[r2SCAN+rVV10] Ti3Cu4Si2 in P-62m, neutral Ti on the Cu site (12-fold site), 27-atom supercell, referenced to the pure elements (remark: doubtful: it includes the strain energy of another functional's geometry): formation energy = 0.64 eV